Relaxed structures from a DFT study of the reaction In-O-H* + AlMe3 → In-O-AlMe2* + CH4 (next cycle's ligand exchange; following O-H* + InMe3 → O-InMe2* + CH4 and then O-InMe2* + H2O → O-InMe(OH)* + CH4 and then O-InMe(OH)* + H2O → O-In(OH)2* + CH4; the grafted In is bonded to one O and one OH of the surface) on α-cristobalite SiO2(101) with 4.9 single silanols per nm²

They can include metastable forms, forms that only their symmetry keeps from distorting, and reference structures, such as a clean host or a free molecule. Many lattices were held, and may come from another functional. Learned potentials proposed many of the starting structures, and made any amorphous part.

A slab (1 C, 19 H, 1 In, 65 O and 32 Si atoms), relaxed in r2SCAN+rVV10 with the first 40 atoms held:
118
Lattice="12.8567 0 0 -2.0524 12.6918 0 0 0 25" pbc="T T F"
H 7.08 2.814 6
H 3.353 5.987 6
H -0.375 9.16 6
H 8.755 12.333 6
H 1.73 0.184 6.474
H 10.859 3.357 6.474
H 7.132 6.53 6.474
H 3.405 9.703 6.474
O 5.86 1.102 7.332
O 2.133 4.275 7.332
O 11.262 7.448 7.332
O 7.535 10.621 7.332
Si 6.589 2.542 7.355
Si 2.862 5.715 7.355
Si -0.866 8.888 7.355
Si 8.264 12.061 7.355
Si 2.254 0.294 7.843
O 9.266 0.518 7.774
Si 11.383 3.467 7.843
O 5.539 3.691 7.774
Si 7.656 6.64 7.843
O 1.812 6.864 7.774
Si 3.929 9.813 7.843
O 10.942 10.037 7.774
O 0 2.816 7.898
O 9.129 5.989 7.898
O 5.402 9.162 7.898
O 1.675 12.335 7.898
Si 5.232 0.017 8.345
O 2.383 1.84 8.29
Si 1.505 3.19 8.345
O 11.512 5.013 8.29
Si 10.634 6.363 8.345
O 7.785 8.186 8.29
Si 6.907 9.536 8.345
O 4.058 11.358 8.29
O 7.806 2.577 8.414
O 4.078 5.75 8.414
O 0.351 8.923 8.414
O 9.48 12.096 8.414
Si 10.779 11.239 8.849
Si 9.105 1.719 8.852
O 10.408 2.673 8.867
Si 5.376 4.895 8.864
O 6.685 5.842 8.865
Si 1.646 8.067 8.852
O 2.957 9.013 8.868
O -0.774 12.193 8.865
O 5.294 0.631 9.836
O 1.543 3.826 9.826
O 10.633 6.993 9.832
O 6.977 10.148 9.832
O 1.393 7.514 10.349
O 10.561 10.674 10.343
O 8.908 1.141 10.35
O 5.165 4.375 10.384
O 0.049 2.164 11.205
O 5.534 8.422 11.21
O 1.746 11.631 11.189
Si 4.593 0.343 11.256
Si 0.866 3.564 11.261
O 9.204 5.324 11.276
Si 9.982 6.748 11.287
Si 6.303 9.845 11.258
O 5.256 11.053 11.541
O 3.595 1.568 11.576
O -0.132 4.783 11.605
O 8.971 7.955 11.647
Si 9.38 1.34 11.886
Si 5.615 4.546 11.937
Si 1.891 7.707 11.875
Si 11.061 10.883 11.868
O 3.363 7.071 12.03
O 10.857 0.745 12.133
O 7.096 3.941 12.143
O -0.337 10.236 12.068
O -1.656 12.452 12.247
O 9.449 2.896 12.297
O 2.017 9.256 12.317
O 5.742 0.308 12.417
Si 12.406 1.128 12.355
O 2.015 3.523 12.4
Si 8.643 4.296 12.405
O 5.69 6.089 12.42
O 11.161 6.758 12.393
Si 4.882 7.494 12.383
O 7.414 9.89 12.43
Si 1.192 10.658 12.385
Si 3.343 2.662 12.745
Si 5.048 12.173 12.675
O 8.34 0.498 12.813
Si -0.382 5.894 12.758
Si 8.782 9.087 12.802
O 10.004 10.14 12.831
O 4.586 3.688 12.854
O 0.879 6.907 12.859
O -0.229 1.835 13.812
O 5.017 8.351 13.75
O 1.398 11.416 13.782
O 8.821 4.96 13.877
H 5.176 10.414 14.045
H 3.165 0.891 14.072
O 3.04 1.853 14.131
O 4.808 11.323 14.093
H 0.672 1.783 14.161
H 9.724 5.087 14.197
O -0.707 5.156 14.172
H -0.443 4.232 14.257
O 8.701 8.439 14.279
H 8.172 7.644 14.395
H 4.231 8.489 14.369
H 2.27 8.63 15.063
O 3.083 9.09 15.3
In 2.81 11.116 15.255
H 5.833 0.604 16.462
H 4.075 0.535 16.721
C 2.945 12.646 16.723
H 3.112 12.215 17.709

A slab (1 C, 19 H, 1 In, 65 O and 32 Si atoms), relaxed in r2SCAN+rVV10 with the first 40 atoms held:
118
Lattice="12.8567 0 0 -2.0524 12.6918 0 0 0 25" pbc="T T F"
H 7.08 2.814 6
H 3.353 5.987 6
H -0.375 9.16 6
H 8.755 12.333 6
H 1.73 0.184 6.474
H 10.859 3.357 6.474
H 7.132 6.53 6.474
H 3.405 9.703 6.474
O 5.86 1.102 7.332
O 2.133 4.275 7.332
O 11.262 7.448 7.332
O 7.535 10.621 7.332
Si 6.589 2.542 7.355
Si 2.862 5.715 7.355
Si -0.866 8.888 7.355
Si 8.264 12.061 7.355
Si 2.254 0.294 7.843
O 9.266 0.518 7.774
Si 11.383 3.467 7.843
O 5.539 3.691 7.774
Si 7.656 6.64 7.843
O 1.812 6.864 7.774
Si 3.929 9.813 7.843
O 10.942 10.037 7.774
O 0 2.816 7.898
O 9.129 5.989 7.898
O 5.402 9.162 7.898
O 1.675 12.335 7.898
Si 5.232 0.017 8.345
O 2.383 1.84 8.29
Si 1.505 3.19 8.345
O 11.512 5.013 8.29
Si 10.634 6.363 8.345
O 7.785 8.186 8.29
Si 6.907 9.536 8.345
O 4.058 11.358 8.29
O 7.806 2.577 8.414
O 4.078 5.75 8.414
O 0.351 8.923 8.414
O 9.48 12.096 8.414
Si 9.106 1.719 8.851
O 10.409 2.673 8.868
Si 5.376 4.895 8.863
O 6.684 5.843 8.866
Si 1.646 8.066 8.855
O 2.957 9.013 8.867
Si 10.78 11.239 8.85
O -0.774 12.194 8.865
O 5.292 0.636 9.834
O 1.542 3.826 9.827
O 10.631 6.992 9.832
O 6.971 10.15 9.832
O 8.907 1.138 10.349
O 10.569 10.675 10.345
O 5.165 4.37 10.381
O 1.396 7.517 10.352
O 0.048 2.16 11.202
O 5.528 8.426 11.211
O 1.745 11.635 11.186
Si 4.587 0.349 11.251
Si 0.859 3.564 11.259
O 9.19 5.328 11.272
Si 9.976 6.748 11.286
Si 6.298 9.848 11.259
O 5.251 11.057 11.548
O 3.586 1.573 11.569
O -0.145 4.777 11.599
O 8.967 7.959 11.644
Si 9.38 1.342 11.883
Si 5.613 4.543 11.933
Si 1.89 7.707 11.883
Si 11.067 10.883 11.873
O 3.361 7.063 12.031
O 10.855 0.744 12.134
O 7.091 3.933 12.147
O -0.331 10.242 12.084
O 9.45 2.899 12.289
O 2.031 9.26 12.307
O -1.657 12.453 12.253
O 5.739 0.326 12.409
Si 12.403 1.128 12.354
O 2.006 3.525 12.401
Si 8.639 4.295 12.402
O 5.694 6.087 12.412
O 11.149 6.75 12.396
Si 4.878 7.488 12.377
O 7.412 9.895 12.427
Si 1.204 10.656 12.385
Si 3.336 2.665 12.739
Si 5.041 12.187 12.67
O 8.337 0.504 12.813
Si -0.389 5.89 12.755
O 0.869 6.902 12.848
Si 8.779 9.091 12.798
O 10.005 10.14 12.831
O 4.58 3.691 12.851
O 5.024 8.338 13.749
O -0.234 1.839 13.81
O 1.424 11.43 13.773
O 8.819 4.955 13.875
H 3.158 0.888 14.054
O 3.04 1.851 14.125
H 5.159 10.448 14.078
O 4.785 11.354 14.098
H 0.67 1.797 14.153
H -0.461 4.213 14.234
O -0.71 5.144 14.166
H 9.725 5.1 14.182
O 8.692 8.443 14.276
H 8.143 7.66 14.385
H 4.25 8.483 14.371
O 3.142 9.15 15.316
In 2.803 11.164 15.265
H 3.076 8.749 16.187
H 5.871 0.536 16.631
H 4.099 0.693 16.585
C 4.927 0.002 16.745
H 2.817 12.27 17.747

A slab (1 C, 19 H, 1 In, 65 O and 32 Si atoms), relaxed in r2SCAN+rVV10 with the first 40 atoms held:
118
Lattice="12.8567 0 0 -2.0524 12.6918 0 0 0 25" pbc="T T F"
H 7.08 2.814 6
H 3.353 5.987 6
H -0.375 9.16 6
H 8.755 12.333 6
H 1.73 0.184 6.474
H 10.859 3.357 6.474
H 7.132 6.53 6.474
H 3.405 9.703 6.474
O 5.86 1.102 7.332
O 2.133 4.275 7.332
O 11.262 7.448 7.332
O 7.535 10.621 7.332
Si 6.589 2.542 7.355
Si 2.862 5.715 7.355
Si -0.866 8.888 7.355
Si 8.264 12.061 7.355
Si 2.254 0.294 7.843
O 9.266 0.518 7.774
Si 11.383 3.467 7.843
O 5.539 3.691 7.774
Si 7.656 6.64 7.843
O 1.812 6.864 7.774
Si 3.929 9.813 7.843
O 10.942 10.037 7.774
O 0 2.816 7.898
O 9.129 5.989 7.898
O 5.402 9.162 7.898
O 1.675 12.335 7.898
Si 5.232 0.017 8.345
O 2.383 1.84 8.29
Si 1.505 3.19 8.345
O 11.512 5.013 8.29
Si 10.634 6.363 8.345
O 7.785 8.186 8.29
Si 6.907 9.536 8.345
O 4.058 11.358 8.29
O 7.806 2.577 8.414
O 4.078 5.75 8.414
O 0.351 8.923 8.414
O 9.48 12.096 8.414
Si 9.109 1.72 8.853
O 10.408 2.678 8.867
Si 5.379 4.893 8.855
O 6.681 5.85 8.865
Si 1.651 8.066 8.854
O 2.956 9.02 8.866
Si 10.777 11.237 8.852
O -0.775 12.191 8.867
O 5.224 0.645 9.838
O 1.52 3.843 9.816
O 10.656 7.01 9.822
O 6.953 10.18 9.821
O 1.464 7.485 10.35
O 10.545 10.65 10.337
O 8.941 1.145 10.358
O 5.195 4.334 10.361
O 0.078 2.177 11.246
O 9.185 5.355 11.232
O 5.447 8.532 11.211
Si 6.259 9.932 11.244
Si 4.541 0.426 11.289
Si 0.853 3.602 11.26
Si 9.975 6.77 11.258
O 1.693 11.713 11.278
O -0.178 4.809 11.58
O 8.953 7.978 11.586
O 5.249 11.156 11.552
O 3.579 1.668 11.651
Si 9.418 1.374 11.892
Si 5.655 4.556 11.9
Si 1.919 7.723 11.888
Si 11.053 10.852 11.864
O -0.349 10.199 12.056
O 10.882 0.776 12.185
O 7.127 3.948 12.163
O 3.394 7.114 12.157
O -1.668 12.419 12.223
O 9.501 2.94 12.265
O 5.781 6.129 12.268
O 2.042 9.284 12.253
O 5.737 0.418 12.4
Si 12.449 1.123 12.388
O 2.012 3.654 12.378
Si 8.676 4.322 12.381
O 11.126 6.788 12.396
Si 4.939 7.5 12.363
O 7.39 9.951 12.401
Si 1.17 10.653 12.413
Si -0.401 5.927 12.733
Si 8.726 9.093 12.741
Si 5.03 12.287 12.678
O 8.348 0.578 12.826
Si 3.323 2.795 12.803
O 0.866 6.927 12.831
O 9.988 10.095 12.831
O 4.604 3.794 12.856
O 8.929 5.01 13.84
O 5.194 8.231 13.812
O -0.124 1.777 13.851
O 1.332 11.278 13.86
H 0.804 1.766 14.144
H 6.104 8.149 14.139
H 5.135 10.576 14.138
O 4.757 11.471 14.111
O 2.935 2.164 14.227
H 9.846 4.974 14.152
O -0.754 5.201 14.151
O 8.366 8.361 14.154
H -0.314 4.364 14.343
H 8.754 7.492 14.311
H 3.596 1.621 14.753
In 2.735 11.414 15.305
O 4.629 0.728 15.556
H 3.691 9.015 16.005
H 5.159 1.138 16.244
C 3.278 9.822 16.613
H 2.395 9.46 17.14
H 4.022 10.159 17.334

A slab (1 C, 19 H, 1 In, 65 O and 32 Si atoms), relaxed in r2SCAN+rVV10 with the first 40 atoms held:
118
Lattice="12.8567 0 0 -2.0524 12.6918 0 0 0 25" pbc="T T F"
H 7.08 2.814 6
H 3.353 5.987 6
H -0.375 9.16 6
H 8.755 12.333 6
H 1.73 0.184 6.474
H 10.859 3.357 6.474
H 7.132 6.53 6.474
H 3.405 9.703 6.474
O 5.86 1.102 7.332
O 2.133 4.275 7.332
O 11.262 7.448 7.332
O 7.535 10.621 7.332
Si 6.589 2.542 7.355
Si 2.862 5.715 7.355
Si -0.866 8.888 7.355
Si 8.264 12.061 7.355
Si 2.254 0.294 7.843
O 9.266 0.518 7.774
Si 11.383 3.467 7.843
O 5.539 3.691 7.774
Si 7.656 6.64 7.843
O 1.812 6.864 7.774
Si 3.929 9.813 7.843
O 10.942 10.037 7.774
O 0 2.816 7.898
O 9.129 5.989 7.898
O 5.402 9.162 7.898
O 1.675 12.335 7.898
Si 5.232 0.017 8.345
O 2.383 1.84 8.29
Si 1.505 3.19 8.345
O 11.512 5.013 8.29
Si 10.634 6.363 8.345
O 7.785 8.186 8.29
Si 6.907 9.536 8.345
O 4.058 11.358 8.29
O 7.806 2.577 8.414
O 4.078 5.75 8.414
O 0.351 8.923 8.414
O 9.48 12.096 8.414
Si 9.109 1.72 8.854
O 10.408 2.677 8.867
Si 5.378 4.894 8.856
O 6.681 5.849 8.865
Si 1.651 8.066 8.854
O 2.956 9.02 8.866
Si 10.777 11.237 8.853
O -0.775 12.191 8.866
O 5.222 0.642 9.839
O 1.521 3.842 9.816
O 10.658 7.009 9.822
O 6.956 10.179 9.82
O 1.461 7.484 10.349
O 10.545 10.654 10.34
O 8.938 1.151 10.361
O 5.191 4.34 10.363
O 0.088 2.162 11.239
O 9.194 5.341 11.225
O 5.451 8.522 11.202
Si 6.261 9.924 11.241
Si 4.543 0.418 11.292
Si 0.855 3.592 11.259
Si 9.978 6.759 11.257
O 1.695 11.705 11.281
O 5.248 11.145 11.549
O -0.183 4.792 11.581
O 8.949 7.962 11.586
O 3.581 1.659 11.657
Si 9.415 1.371 11.896
Si 5.652 4.556 11.902
Si 1.916 7.716 11.888
Si 11.05 10.846 11.869
O -0.35 10.196 12.059
O 10.882 0.776 12.181
O 7.126 3.949 12.158
O 3.393 7.11 12.151
O -1.675 12.411 12.242
O 9.494 2.933 12.285
O 5.778 6.128 12.281
O 2.037 9.276 12.262
O 5.741 0.409 12.401
Si 12.448 1.119 12.388
O 2.013 3.646 12.377
Si 8.675 4.32 12.38
O 11.129 6.778 12.394
Si 4.937 7.5 12.36
O 7.391 9.94 12.399
Si 1.17 10.647 12.418
Si -0.401 5.912 12.733
Si 8.724 9.078 12.74
Si 5.031 12.273 12.678
O 8.35 0.564 12.827
Si 3.324 2.79 12.805
O 0.867 6.912 12.827
O 9.987 10.079 12.83
O 4.604 3.79 12.857
O -0.129 1.791 13.845
O 8.92 5.025 13.833
O 5.186 8.247 13.803
O 1.333 11.275 13.864
H 0.797 1.774 14.144
H 6.092 8.162 14.139
H 5.109 10.541 14.113
O 4.759 11.449 14.106
O 2.935 2.163 14.231
H 9.834 4.985 14.154
O -0.75 5.185 14.151
O 8.366 8.34 14.152
H -0.341 4.327 14.319
H 8.716 7.45 14.28
H 3.597 1.621 14.756
In 2.739 11.413 15.307
O 4.641 0.728 15.55
H 3.531 8.957 16.017
H 5.182 1.139 16.228
C 3.304 9.836 16.622
H 4.187 10.128 17.191
H 2.489 9.606 17.307

A slab (17 H, 1 In, 66 O and 32 Si atoms), relaxed in r2SCAN+rVV10 with the first 40 atoms held:
116
Lattice="12.8567 0 0 -2.0524 12.6918 0 0 0 25" pbc="T T F"
H 7.08 2.814 6
H 3.353 5.987 6
H -0.375 9.16 6
H 8.755 12.333 6
H 1.73 0.184 6.474
H 10.859 3.357 6.474
H 7.132 6.53 6.474
H 3.405 9.703 6.474
O 5.86 1.102 7.332
O 2.133 4.275 7.332
O 11.262 7.448 7.332
O 7.535 10.621 7.332
Si 6.589 2.542 7.355
Si 2.862 5.715 7.355
Si -0.866 8.888 7.355
Si 8.264 12.061 7.355
Si 2.254 0.294 7.843
O 9.266 0.518 7.774
Si 11.383 3.467 7.843
O 5.539 3.691 7.774
Si 7.656 6.64 7.843
O 1.812 6.864 7.774
Si 3.929 9.813 7.843
O 10.942 10.037 7.774
O 0 2.816 7.898
O 9.129 5.989 7.898
O 5.402 9.162 7.898
O 1.675 12.335 7.898
Si 5.232 0.017 8.345
O 2.383 1.84 8.29
Si 1.505 3.19 8.345
O 11.512 5.013 8.29
Si 10.634 6.363 8.345
O 7.785 8.186 8.29
Si 6.907 9.536 8.345
O 4.058 11.358 8.29
O 7.806 2.577 8.414
O 4.078 5.75 8.414
O 0.351 8.923 8.414
O 9.48 12.096 8.414
Si 9.109 1.721 8.85
Si 1.646 8.064 8.849
Si 10.775 11.237 8.847
O 10.41 2.677 8.867
Si 5.378 4.897 8.863
O 6.685 5.845 8.864
O 2.955 9.015 8.868
O -0.774 12.188 8.866
O 5.255 0.627 9.849
O 1.548 3.823 9.827
O 10.654 7.007 9.823
O 6.983 10.142 9.835
O 1.405 7.471 10.331
O 10.511 10.657 10.325
O 8.937 1.147 10.353
O 5.183 4.383 10.385
O 0.115 2.122 11.219
O 9.233 5.309 11.227
O 5.524 8.437 11.22
O 1.729 11.632 11.214
Si 4.574 0.345 11.288
Si 0.894 3.543 11.27
Si 10.002 6.737 11.269
Si 6.324 9.841 11.267
O -0.139 4.738 11.613
O 8.97 7.923 11.636
O 5.297 11.064 11.558
O 3.614 1.569 11.694
Si 11.054 10.829 11.838
Si 9.435 1.356 11.881
Si 5.653 4.562 11.93
Si 1.907 7.663 11.856
O -0.352 10.14 11.943
O 3.381 7.03 12.028
O 10.901 0.749 12.141
O 7.134 3.953 12.129
O -1.633 12.388 12.229
O 9.498 2.91 12.296
O 2.043 9.222 12.251
Si 1.153 10.583 12.331
O 5.749 0.274 12.431
Si 12.467 1.084 12.366
O 2.044 3.547 12.402
Si 8.683 4.304 12.38
O 5.736 6.108 12.414
O 11.172 6.738 12.383
Si 4.887 7.487 12.382
O 7.434 9.868 12.439
Si 5.094 12.205 12.662
O 8.373 0.535 12.806
Si 3.369 2.715 12.826
Si -0.376 5.867 12.751
O 0.894 6.868 12.839
Si 8.792 9.042 12.803
O 10.018 10.091 12.829
O 4.637 3.721 12.862
O 5.014 8.358 13.747
O -0.141 1.76 13.827
O 8.88 5.005 13.837
O 1.249 11.237 13.78
O 4.872 11.403 14.12
H 0.764 1.7 14.171
H 9.79 5.062 14.164
O -0.723 5.152 14.173
H 5.272 10.511 14.151
O 3.019 2.09 14.27
H -0.374 4.264 14.315
H 8.379 7.454 14.314
O 8.687 8.366 14.265
H 4.308 8.486 14.421
H 3.653 1.54 14.785
In 2.821 11.292 15.02
O 3.376 9.443 15.626
O 4.661 0.452 15.756
H 2.638 8.936 15.981
H 5.395 0.791 16.276

A slab (17 H, 1 In, 66 O and 32 Si atoms), relaxed in r2SCAN+rVV10 with the first 40 atoms held:
116
Lattice="12.8567 0 0 -2.0524 12.6918 0 0 0 25" pbc="T T F"
H 7.08 2.814 6
H 3.353 5.987 6
H -0.375 9.16 6
H 8.755 12.333 6
H 1.73 0.184 6.474
H 10.859 3.357 6.474
H 7.132 6.53 6.474
H 3.405 9.703 6.474
O 5.86 1.102 7.332
O 2.133 4.275 7.332
O 11.262 7.448 7.332
O 7.535 10.621 7.332
Si 6.589 2.542 7.355
Si 2.862 5.715 7.355
Si -0.866 8.888 7.355
Si 8.264 12.061 7.355
Si 2.254 0.294 7.843
O 9.266 0.518 7.774
Si 11.383 3.467 7.843
O 5.539 3.691 7.774
Si 7.656 6.64 7.843
O 1.812 6.864 7.774
Si 3.929 9.813 7.843
O 10.942 10.037 7.774
O 0 2.816 7.898
O 9.129 5.989 7.898
O 5.402 9.162 7.898
O 1.675 12.335 7.898
Si 5.232 0.017 8.345
O 2.383 1.84 8.29
Si 1.505 3.19 8.345
O 11.512 5.013 8.29
Si 10.634 6.363 8.345
O 7.785 8.186 8.29
Si 6.907 9.536 8.345
O 4.058 11.358 8.29
O 7.806 2.577 8.414
O 4.078 5.75 8.414
O 0.351 8.923 8.414
O 9.48 12.096 8.414
Si 9.11 1.721 8.85
O 10.409 2.678 8.866
Si 5.378 4.893 8.855
O 6.68 5.85 8.865
Si 1.65 8.065 8.853
O 2.955 9.02 8.866
Si 10.777 11.236 8.852
O -0.774 12.19 8.866
O 5.225 0.639 9.842
O 1.527 3.845 9.815
O 10.663 7.016 9.818
O 6.937 10.169 9.829
O 1.452 7.478 10.344
O 10.54 10.655 10.338
O 8.946 1.147 10.354
O 5.197 4.32 10.356
O 0.121 2.148 11.236
O 9.196 5.35 11.213
O 5.458 8.52 11.247
Si 4.551 0.41 11.295
Si 0.871 3.586 11.26
Si 9.985 6.764 11.254
Si 6.269 9.918 11.268
O 1.725 11.685 11.29
O -0.176 4.775 11.59
O 8.961 7.966 11.59
O 5.266 11.146 11.599
O 3.576 1.635 11.669
Si 9.449 1.383 11.877
Si 5.673 4.533 11.892
Si 1.926 7.689 11.879
Si 11.062 10.836 11.862
O -0.337 10.175 12.021
O 7.15 3.925 12.137
O 3.4 7.07 12.115
O 10.908 0.769 12.156
O -1.647 12.399 12.242
O 9.54 2.947 12.253
O 5.795 6.104 12.263
O 2.052 9.25 12.26
O 5.749 0.415 12.408
Si 12.473 1.107 12.382
O 2.036 3.646 12.372
Si 8.694 4.318 12.364
O 11.139 6.772 12.387
Si 4.937 7.465 12.374
O 7.413 9.941 12.413
Si 1.178 10.614 12.401
Si -0.397 5.901 12.736
Si 5.061 12.311 12.687
O 8.378 0.599 12.817
Si 3.338 2.781 12.808
O 0.878 6.893 12.826
Si 8.743 9.075 12.753
O 10.008 10.075 12.834
O 4.633 3.76 12.852
O -0.122 1.779 13.84
O 8.932 5.013 13.821
O 5.128 8.151 13.844
O 1.302 11.228 13.862
H 0.797 1.761 14.158
O 2.94 2.169 14.238
H 9.842 4.97 14.151
O -0.759 5.185 14.155
H 6.018 8.086 14.219
O 8.4 8.343 14.167
O 4.771 11.606 14.168
H -0.337 4.339 14.348
H 8.761 7.459 14.307
H 5.27 10.815 14.421
H 3.58 1.659 14.809
In 2.749 11.491 15.22
O 4.538 0.729 15.713
H 3.325 9.197 16.042
H 5.124 1.095 16.38
O 3.51 10.077 16.39

A slab (17 H, 1 In, 66 O and 32 Si atoms), relaxed in r2SCAN+rVV10 with the first 40 atoms held:
116
Lattice="12.8567 0 0 -2.0524 12.6918 0 0 0 25" pbc="T T F"
H 7.08 2.814 6
H 3.353 5.987 6
H -0.375 9.16 6
H 8.755 12.333 6
H 1.73 0.184 6.474
H 10.859 3.357 6.474
H 7.132 6.53 6.474
H 3.405 9.703 6.474
O 5.86 1.102 7.332
O 2.133 4.275 7.332
O 11.262 7.448 7.332
O 7.535 10.621 7.332
Si 6.589 2.542 7.355
Si 2.862 5.715 7.355
Si -0.866 8.888 7.355
Si 8.264 12.061 7.355
Si 2.254 0.294 7.843
O 9.266 0.518 7.774
Si 11.383 3.467 7.843
O 5.539 3.691 7.774
Si 7.656 6.64 7.843
O 1.812 6.864 7.774
Si 3.929 9.813 7.843
O 10.942 10.037 7.774
O 0 2.816 7.898
O 9.129 5.989 7.898
O 5.402 9.162 7.898
O 1.675 12.335 7.898
Si 5.232 0.017 8.345
O 2.383 1.84 8.29
Si 1.505 3.19 8.345
O 11.512 5.013 8.29
Si 10.634 6.363 8.345
O 7.785 8.186 8.29
Si 6.907 9.536 8.345
O 4.058 11.358 8.29
O 7.806 2.577 8.414
O 4.078 5.75 8.414
O 0.351 8.923 8.414
O 9.48 12.096 8.414
Si 9.11 1.722 8.85
Si 1.646 8.064 8.85
Si 10.775 11.237 8.846
O 10.409 2.677 8.867
Si 5.378 4.897 8.862
O 6.685 5.845 8.864
O 2.955 9.015 8.868
O -0.774 12.188 8.867
O 5.254 0.628 9.849
O 1.547 3.825 9.825
O 10.655 7.007 9.823
O 6.98 10.141 9.836
O 1.407 7.473 10.333
O 10.513 10.657 10.325
O 8.938 1.147 10.353
O 5.183 4.381 10.384
O 0.112 2.126 11.218
O 9.228 5.313 11.227
O 5.522 8.438 11.227
O 1.734 11.632 11.216
Si 4.574 0.347 11.288
Si 0.891 3.547 11.268
Si 10 6.739 11.268
Si 6.322 9.842 11.27
O -0.141 4.742 11.61
O 8.972 7.929 11.63
O 5.296 11.065 11.565
O 3.61 1.569 11.693
Si 11.057 10.832 11.837
Si 9.435 1.358 11.881
Si 5.652 4.559 11.93
Si 1.906 7.663 11.859
O -0.349 10.145 11.946
O 3.379 7.029 12.034
O 10.902 0.751 12.145
O 7.134 3.95 12.13
O -1.631 12.392 12.226
O 9.499 2.913 12.293
O 2.044 9.222 12.253
Si 1.157 10.584 12.334
O 5.75 0.283 12.43
Si 12.468 1.087 12.365
O 2.042 3.552 12.4
Si 8.682 4.305 12.379
O 5.736 6.105 12.412
O 11.168 6.739 12.384
Si 4.887 7.484 12.385
O 7.435 9.87 12.44
Si -0.379 5.869 12.75
Si 5.093 12.211 12.665
O 8.373 0.539 12.807
Si 3.365 2.716 12.824
O 0.89 6.87 12.84
Si 8.795 9.046 12.8
O 10.02 10.097 12.828
O 4.636 3.718 12.862
O -0.137 1.762 13.827
O 8.878 5.003 13.838
O 5.018 8.349 13.754
O 1.254 11.24 13.782
O 4.863 11.419 14.127
H 0.77 1.708 14.166
H 9.789 5.065 14.162
O -0.728 5.15 14.17
H 5.272 10.533 14.178
O 3.009 2.091 14.267
H -0.38 4.261 14.31
H 8.382 7.455 14.307
O 8.699 8.364 14.259
H 4.318 8.467 14.431
H 3.641 1.542 14.786
In 2.815 11.305 15.034
O 3.408 9.475 15.656
O 4.638 0.469 15.758
H 2.717 8.989 16.118
H 5.375 0.818 16.269

A slab (17 H, 1 In, 66 O and 32 Si atoms), relaxed in r2SCAN+rVV10 with the first 40 atoms held:
116
Lattice="12.8567 0 0 -2.0524 12.6918 0 0 0 25" pbc="T T F"
H 7.08 2.814 6
H 3.353 5.987 6
H -0.375 9.16 6
H 8.755 12.333 6
H 1.73 0.184 6.474
H 10.859 3.357 6.474
H 7.132 6.53 6.474
H 3.405 9.703 6.474
O 5.86 1.102 7.332
O 2.133 4.275 7.332
O 11.262 7.448 7.332
O 7.535 10.621 7.332
Si 6.589 2.542 7.355
Si 2.862 5.715 7.355
Si -0.866 8.888 7.355
Si 8.264 12.061 7.355
Si 2.254 0.294 7.843
O 9.266 0.518 7.774
Si 11.383 3.467 7.843
O 5.539 3.691 7.774
Si 7.656 6.64 7.843
O 1.812 6.864 7.774
Si 3.929 9.813 7.843
O 10.942 10.037 7.774
O 0 2.816 7.898
O 9.129 5.989 7.898
O 5.402 9.162 7.898
O 1.675 12.335 7.898
Si 5.232 0.017 8.345
O 2.383 1.84 8.29
Si 1.505 3.19 8.345
O 11.512 5.013 8.29
Si 10.634 6.363 8.345
O 7.785 8.186 8.29
Si 6.907 9.536 8.345
O 4.058 11.358 8.29
O 7.806 2.577 8.414
O 4.078 5.75 8.414
O 0.351 8.923 8.414
O 9.48 12.096 8.414
Si 9.11 1.721 8.848
Si 1.647 8.064 8.85
Si 10.775 11.237 8.846
O 10.409 2.678 8.867
Si 5.377 4.895 8.86
O 6.683 5.846 8.865
O 2.955 9.017 8.869
O -0.773 12.188 8.867
O 5.257 0.633 9.847
O 1.548 3.829 9.824
O 10.646 7.008 9.825
O 6.972 10.144 9.836
O 8.946 1.137 10.348
O 1.418 7.471 10.334
O 10.515 10.654 10.324
O 5.181 4.362 10.375
O 0.118 2.134 11.221
O 9.221 5.331 11.247
O 5.52 8.45 11.242
O 1.747 11.635 11.216
Si 4.578 0.354 11.287
Si 0.895 3.555 11.269
Si 10 6.752 11.278
Si 6.32 9.853 11.274
O -0.136 4.75 11.613
O 8.979 7.947 11.649
O 5.298 11.078 11.576
O 3.609 1.571 11.692
Si 11.072 10.834 11.83
Si 9.454 1.362 11.87
Si 5.665 4.542 11.915
Si 1.921 7.664 11.859
O -0.335 10.142 11.933
O 3.393 7.027 12.04
O 10.916 0.745 12.141
O 7.142 3.92 12.109
O 2.063 9.224 12.249
O -1.611 12.395 12.209
O 9.526 2.919 12.263
Si 1.169 10.582 12.328
O 5.755 0.298 12.43
Si 12.481 1.085 12.363
O 2.051 3.562 12.396
Si 8.683 4.296 12.379
O 5.761 6.092 12.375
O 11.177 6.75 12.385
Si 4.905 7.467 12.389
O 7.44 9.891 12.437
Si 5.103 12.237 12.664
O 8.387 0.559 12.803
Si 3.369 2.721 12.822
Si -0.371 5.879 12.753
O 0.9 6.878 12.839
Si 8.802 9.074 12.808
O 10.04 10.107 12.834
O 4.645 3.717 12.859
O -0.123 1.748 13.829
O 5.073 8.266 13.789
O 1.257 11.235 13.779
O 8.847 4.953 13.855
O 4.876 11.475 14.143
H 0.788 1.701 14.162
H 9.75 5.085 14.177
O -0.713 5.169 14.177
O 3.009 2.098 14.264
H -0.361 4.283 14.324
O 8.706 8.431 14.286
H 5.352 10.633 14.255
H 8.132 7.667 14.405
H 4.357 8.479 14.426
H 3.637 1.545 14.786
In 2.821 11.314 15.024
O 3.459 9.492 15.627
O 4.623 0.468 15.766
H 2.793 8.989 16.107
H 5.36 0.824 16.27
